[r2SCAN+U] Bi2CuF11 (space group P-1): size of the spin moment per copper atom with spin-orbit interaction included = 0.78 Bohr magnetons
[r2SCAN] VMn2Pd9 (space group P4/mmm): main component V_zz of the EFG tensor at V = -1.21 ×10²¹ V/m², EFG asymmetry (V) = 0.00, modulus of the vanadium nuclear quadrupole coupling e²Qq/h = 1.52 MHz, max. NQR freq. (V) = 0.327 MHz, main component V_zz of the EFG tensor at Mn = 0.27 ×10²¹ V/m², EFG asymmetry (Mn) = 0.00